Calculated properties

Q: What does r2SCAN give for Cs4GeO3(NH2)2 in P21/c?
A: The theoretical density is 4.26 g/cm³, the ΔE vs. competing phases is -20 meV atom⁻¹ and the cohesive energy is 3.50 eV atom⁻¹.

Q: What does r2SCAN give for O5RhSr3 in C2/c, No. 15 (remark: the magnetic order is undecided)?
A: The max. atomic moment is 0.52 μ_B, the magnetisation μ0M is 0.09 T, the modulus of the electron spin polarization P(EF) is 100 % and the energy of the lowest non-ferromagnetic order relative to the ferromagnetic state is 1 meV per magnetic atom.

Task: estimate the r2SCAN result for Si5Y in Pm, No. 6.
Answer: theoretical density 3.10 g/cm³, ΔE vs. competing phases 49 meV atom⁻¹, cohesive energy 4.85 eV atom⁻¹ and N(EF) 0.17 per eV per atom

Q: What does PBEsol+DMFT at 600 K with a fixed double counting, paramagnetic give for half-Heusler CoSbV (double counting: fixed, bands: pbesol, kelvin: 600)?
A: The paramagnetic DMFT band gap is 0.0 eV, the DMFT mass enhancement is 1.90, the coefficient of the T-linear electronic heat capacity per formula unit in DMFT is 44.2 mJ/(mol K²), the largest PM-state long-lived site magnetic moment along one axis calculated with DMFT is 1.20 μ_B and the largest DMFT instantaneous local moment m_inst along the spin quantisation axis is 2.20 μ_B.

Task: estimate the HSE06 result for Ba2Co2O5 in P21, No. 4.
Answer: average altermagnetic spin splitting (HSE06) 0.020 eV

Task: estimate the r2SCAN result for BCo2Ir in Pnma, No. 62.
Answer: incompressibility 257 GPa

Q: What does r²SCAN+rVV10 give for LaBiSbO6 in Cmc21?
A: The net magnetization is 0.00 Bohr magnetons per atom.

Task: estimate the r2SCAN result for Ca2O12Ti5 in P-1, No. 2.
Answer: G-modulus 77 GPa and modulus of elasticity 201 GPa

Task: estimate the r²SCAN+rVV10 result for ordered Hg0.5Zn0.5As2 in C2, No. 5.
Answer: formation energy per atom -0.05 eV atom⁻¹

Q: What does r2SCAN give for the (310) surface of Fe9Ge in C2?
A: The surface formation energy is 2.08 J m⁻².

Task: estimate the r2SCAN result for SrYSnSb3 in P3m1.
Answer: theoretical density 5.64 g/cm³, ΔE vs. competing phases 31 meV atom⁻¹, cohesive energy 3.65 eV atom⁻¹ and N(EF) 0.22 per eV per atom

Q: What does r²SCAN+rVV10 give for GeV2Se5 in P21/m?
A: The net magnetization is 0.00 Bohr magnetons per atom.

Task: estimate the r²SCAN+rVV10 result for Rh2Se5Si in Cm, No. 8.
Answer: theoretical density 6.35 g/cm³, ΔE vs. competing phases 90 meV atom⁻¹ and cohesive energy 4.20 eV atom⁻¹

Q: What does r²SCANh give for Ca2FeLaMnNb2O12Sr in Cc, No. 9?
A: The net magnetization is 0.00 Bohr magnetons per atom.

Q: What does HSE06 give for NaBa3Sr6Gd3PtTe12 in P1?
A: The computed band gap Eg is 0.55 eV.

Task: estimate the HSE06 result for Al6Ba3La10Mo4O35Sr2 in Immm, No. 71.
Answer: computed smallest valence-to-conduction band separation at the same k-point 1.12 eV